According to WC, half-Heusler TiCoSb ((001)-plane biaxial strain: +2.4%) has an energy relative to the unstrained cell of 16.96 meV/atom and a mean in-plane stress, positive in tension of 6.950 GPa.

According to PBEsol+D3, sphalerite-type CdTe (+0.8% uniaxial deformation along [110]) has an energy relative to the unstrained cell of 0.241 meV/atom and a uniaxial stress, positive in tension of 0.271 GPa.

According to PET-MAD-S 1.6 (machine-learned potential), wurtzite ZnO (P63mc) (+0.5% biaxial strain in the (0001) plane) has an energy relative to the unstrained cell of 0.410 meV/atom and a mean in-plane stress, positive in tension of 1.109 GPa.

At the revPBE level, GaBAs2 (R3m) ((0001)-plane biaxial strain: -2.25%) shows an energy relative to the unstrained cell of 11.41 meV/atom and a mean in-plane stress, positive in tension of -4.373 GPa.

According to AM05, ScAuGe (P63mc) (under biaxial strain of -4.5% in the (0001) plane, other dimensions fixed) has an energy relative to the unstrained cell of 86.64 meV/atom and a mean in-plane stress, positive in tension of -18.98 GPa.

According to PET-OMat-S (machine-learned potential), LaIrSi3 (I4mm) (under biaxial strain of +2% in the (001) plane, other dimensions fixed) has an energy relative to the unstrained cell of 11.32 meV/atom and a mean in-plane stress, positive in tension of 4.693 GPa.

At the GFN1-xTB (tight binding) level, fcc Pd ((001)-plane biaxial strain: +2.25%) shows an energy relative to the unstrained cell of -1.106 meV/atom and a mean in-plane stress, positive in tension of 0.168 GPa.

According to SevenNet-l3i5+D3(BJ) (machine-learned potential), berndtite (SnS2) (P-3m1) ((0001)-plane biaxial strain: -1%) has an energy relative to the unstrained cell of 2.123 meV/atom and a mean in-plane stress, positive in tension of -1.541 GPa.

At the Tersoff (force field) level, zinc-blende GaAs (under biaxial strain of -3% in the (001) plane, other dimensions fixed) shows an energy relative to the unstrained cell of 23.56 meV/atom and a mean in-plane stress, positive in tension of -5.965 GPa.

At the DFT (PBEsol) level, CsBr2F (P4/mmm) (+3% biaxial strain in the (001) plane, other dimensions held) shows an energy relative to the unstrained cell of 5.035 meV/atom and a mean in-plane stress, positive in tension of 0.789 GPa.

At the r2SCAN meta-GGA level, fluorite CdF2 (Fm-3m) (+0.8% biaxial strain in the (001) plane) shows an energy relative to the unstrained cell of 0.787 meV/atom and a mean in-plane stress, positive in tension of 1.613 GPa.

According to PET-OMat-S+D3(BJ) (machine-learned potential), alpha-quartz SiO2 (under biaxial strain of +1% in the (0001) plane, other dimensions fixed) has an energy relative to the unstrained cell of 0.761 meV/atom and a mean in-plane stress, positive in tension of 0.954 GPa.

According to DFT (PBEsol), Pb2SnS2Se (I4/mmm) ((001)-plane biaxial strain: -0.75%) has an energy relative to the unstrained cell of 1.442 meV/atom and a mean in-plane stress, positive in tension of -1.149 GPa.

At the PET-MAD-S 1.6 (machine-learned potential) level, zinc-blende AlAs (F-43m) (+1% uniaxial deformation along [001]) shows an energy relative to the unstrained cell of 0.554 meV/atom and a uniaxial stress, positive in tension of 0.753 GPa.

According to PET-MAD-S 1.6 (machine-learned potential), zinc-blende BP (F-43m) (-1.5% uniaxial strain along [110]) has an energy relative to the unstrained cell of 3.056 meV/atom and a uniaxial stress, positive in tension of -5.721 GPa.

At the r2SCAN meta-GGA level, α-LiAlO2 (R-3m) (+1.6% biaxial strain in the (11-20) plane) shows an energy relative to the unstrained cell of 4.166 meV/atom and a mean in-plane stress, positive in tension of 5.655 GPa.

At the DFT (PBEsol) level, PtS (P42/mmc) (+3% uniaxial deformation along [001]) shows an energy relative to the unstrained cell of 9.367 meV/atom and a uniaxial stress, positive in tension of 5.561 GPa.

According to revTPSS, rutile SnO2 (P42/mnm) ((001)-plane biaxial strain: -1%) has an energy relative to the unstrained cell of 3.040 meV/atom and a mean in-plane stress, positive in tension of -2.963 GPa.

At the DFT (PBE) level, 2H-SiC ((0001)-plane biaxial strain: +2%) shows an energy relative to the unstrained cell of 13.87 meV/atom and a mean in-plane stress, positive in tension of 10.75 GPa.

At the PET-OMat-S+D3(BJ) (machine-learned potential) level, ordered Ge0.5Si0.5C (P-6m2) (-2% uniaxial deformation along [1-100]) shows an energy relative to the unstrained cell of 6.070 meV/atom and a uniaxial stress, positive in tension of -7.312 GPa.

According to SevenNet-0 (machine-learned potential), rock-salt SrS (Fm-3m) (under biaxial strain of +1.5% in the (001) plane, other dimensions fixed) has an energy relative to the unstrained cell of 4.562 meV/atom and a mean in-plane stress, positive in tension of 1.669 GPa.

According to PBE+D4, CaCd2P2 (P-3m1) (+2.4% biaxial strain in the (0001) plane, other dimensions held) has an energy relative to the unstrained cell of 12.25 meV/atom and a mean in-plane stress, positive in tension of 3.471 GPa.

At the PET-MAD-S 1.6+D3(BJ) (machine-learned potential) level, ScInGaN3 (P3m1) ((0001)-plane biaxial strain: +0.75%) shows an energy relative to the unstrained cell of 1.913 meV/atom and a mean in-plane stress, positive in tension of 3.680 GPa.

At the PET-MAD-S 1.6 (machine-learned potential) level, PdTe2 (P-3m1) (-2.4% biaxial strain in the (0001) plane) shows an energy relative to the unstrained cell of 9.725 meV/atom and a mean in-plane stress, positive in tension of -2.537 GPa.

At the LAK level, zinc-blende AlP (+1% uniaxial deformation along [111]) shows an energy relative to the unstrained cell of 1.093 meV/atom and a uniaxial stress, positive in tension of 1.702 GPa.

At the r2SCAN meta-GGA level, AlBP2 (P3m1) (-1.5% uniaxial strain along [1-100]) shows an energy relative to the unstrained cell of 2.254 meV/atom and a uniaxial stress, positive in tension of -2.982 GPa.

At the PET-OMat-S (machine-learned potential) level, marcasite-type FeSe2 (+1% uniaxial deformation along [001]) shows an energy relative to the unstrained cell of 1.103 meV/atom and a uniaxial stress, positive in tension of 2.102 GPa.

At the MACE-MPA-0+D3(BJ) (machine-learned potential) level, GaBP2 (P3m1) ((0001)-plane biaxial strain: +3%) shows an energy relative to the unstrained cell of 13.30 meV/atom and a mean in-plane stress, positive in tension of 4.600 GPa.

At the EAM (force field) level, hcp Re (P63/mmc) (+1.2% biaxial strain in the (0001) plane) shows an energy relative to the unstrained cell of 9.715 meV/atom and a mean in-plane stress, positive in tension of 8.695 GPa.

At the DFT-LDA level, BN (Fmm2) ((010)-plane biaxial strain: +3%) shows an energy relative to the unstrained cell of 50.73 meV/atom and a mean in-plane stress, positive in tension of 29.54 GPa.

According to MACE-MPA-0 (machine-learned potential), L12 Ag3In (under biaxial strain of -1.5% in the (001) plane, other dimensions fixed) has an energy relative to the unstrained cell of 4.276 meV/atom and a mean in-plane stress, positive in tension of -2.520 GPa.

At the DFT (PBEsol) level, Sc2AlN3 (P-3m1) ((10-10)-plane biaxial strain: +1%) shows an energy relative to the unstrained cell of 2.944 meV/atom and a mean in-plane stress, positive in tension of 4.749 GPa.